Computed values

- Mg$_{10}$Sb$_{2}$Te$_{7}$ (Imm2, no. 44): derived from HSE06, and from the study of doping limits (r2SCAN+rVV10, against HSE06's band edges) span between the two doping limits 1.00 eV
- Ca2Ag3SbO6 (C2/m): derived from HSE06, and from the study of doping limits (r2SCAN, against HSE06's band edges) span between the two doping limits 2.60 eV
- CdAl$_{2}$Se$_{2}$S$_{2}$ (R$\bar{3}$m, no. 166): derived from HSE06+D3, and from the study of doping limits (r2SCAN+rVV10, against HSE06's band edges) span between the two doping limits 0.65 eV
- MgZnPtO4 (Imma): derived from HSE06, and from the study of doping limits (r2SCAN, against HSE06's band edges) span between the two doping limits 1.57 eV
- InGa$_{3}$As$_{4}$ (P$\bar{4}$3m, no. 215): derived from HSE06, and from the study of doping limits (r2SCAN+rVV10, against HSE06's band edges) span between the two doping limits 2.28 eV
- Cu$_{2}$CdAl$_{3}$PS$_{5}$ (P$\bar{4}$, no. 81): derived from HSE06, and from the study of doping limits (r2SCAN, against HSE06's band edges) span between the two doping limits 0.40 eV
- Na3CaMg5Al3P8 (P1): derived from HSE06, and from the study of doping limits (r2SCAN, against HSE06's band edges) span between the two doping limits 0.94 eV
- Na$_{2}$Hg$_{2}$CdS$_{4}$ (Pbcn, no. 60): derived from HSE06, and from the study of doping limits (r2SCAN+rVV10, against HSE06's band edges) span between the two doping limits 1.19 eV
- KMg$_{2}$Al$_{2}$SbTe$_{4}$ (C2, no. 5): derived from HSE06, and from the study of doping limits (r2SCAN+rVV10, against HSE06's band edges) span between the two doping limits 0.72 eV
- CdBe4Te5 (I-4m2): derived from HSE06, and from the study of doping limits (r2SCAN+rVV10, against HSE06's band edges) span between the two doping limits 2.30 eV
- AgZn3AlTeS4 (P1): derived from HSE06, and from the study of doping limits (r2SCAN, against HSE06's band edges) span between the two doping limits 0.81 eV
- Li$_{2}$Mg$_{5}$Ga$_{4}$Te$_{12}$ (I$\bar{4}$, no. 82): derived from HSE06, and from the study of doping limits (r2SCAN, against HSE06's band edges) span between the two doping limits 0.70 eV
- AgCu$_{2}$PSe$_{4}$ (I$\bar{4}$2m, no. 121): derived from HSE06, and from the study of doping limits (r2SCAN, against HSE06's band edges) span between the two doping limits 1.20 eV
- LiTlMg$_{2}$Zn$_{4}$S$_{8}$ (Pmn2$_{1}$, no. 31): derived from HSE06, and from the study of doping limits (r2SCAN+rVV10, against HSE06's band edges) span between the two doping limits 0.68 eV
- CaZn$_{4}$Al$_{10}$Te$_{20}$ (I$\bar{4}$, no. 82): derived from HSE06, and from the study of doping limits (r2SCAN, against HSE06's band edges) span between the two doping limits 0.07 eV
- Li$_{2}$Ag$_{2}$Zn$_{2}$GeSiO$_{8}$ (P$\bar{4}$, no. 81): derived from HSE06, and from the study of doping limits (r2SCAN, against HSE06's band edges) span between the two doping limits 0.97 eV